Al5PtRh4 [P4/mmm, #123], (110)-oriented surface, 8.3 Å slab by r2SCAN -> density of states within about 0.2 eV of the Fermi energy 0.422 states/eV per atom
Mo7Ti [P4/mmm, #123], neutral molybdenum vacancy (site 3 of 4), Mo-rich limit, 32-atom supercell by r²SCAN+SOC (remark: doubtful: it includes the strain energy of another functional's geometry) -> E_f 4.0 eV
Cl12Sc7 [R-3, #148] by r2SCAN -> density of states within about 0.4 eV of the Fermi energy 0.725 states/eV per atom
CdSe3Te2Zn4 [Imm2, #44], (010)-oriented surface, 4.2 Å slab by N12-SX -> EA 2.8 eV
Ca2Ru2O7 [I41/amd], Zn substituting for Ru, 1 in 8 by HSE06 (remark: doubtful: the cell isn't fully relaxed) -> substitution energy 0.0 eV
Al2CuRu3 [P-3m1, #164], (11-20)-oriented surface, 8.4 Å slab by HSE06 (remark: doubtful: it includes the strain energy of another functional's geometry) -> specific surface energy 2.3 J m⁻²
PdNiSn, (010) film, about 9 Å thick (on the ordered crystal's own axes), with Ag for the outermost Pd by HSE06 -> work function Φ 4.3 eV
kesterite copper zinc germanium sulfide [I-4, #82], nickel incorporated on the copper sublattice (site 2 of 2), with 25% nickel by vdW-DF-C09 -> calculated energy gap between occupied and unoccupied states 0.000 eV
CdPb2SnTe4 [P4mm, #99], (110)-oriented surface, 6.3 Å slab by PBEsol -> EA 4.1 eV
InGaZnO4 (IGZO) [R3m, #160], platinum incorporated on the zinc sublattice, 1-in-4 replacement by r2SCAN (remark: doubtful) -> calculated widest band gap in the vicinity of the Fermi level 0.701 eV; vs lab value: undoped InGaZnO4 (R-3m): band gap 3.5 eV (single crystal)
Co2Cu3Ni [P3m1, #156], (11-20)-oriented surface, 4.9 Å slab by r2SCAN -> specific surface energy 2.2 J m⁻²
ScZrCoSi2 [C2/m], (001) surface, 8.2 Å film by r2SCAN -> specific surface energy 2.1 J m⁻²